Hf4CN3 (space group Pm-3m), Zr substituting for Hf (next to 2 C and 4 N), 1 in 16 | DFT (PBEsol) | density of states within about 0.4 eV of the Fermi level: 0.277 states/eV per atom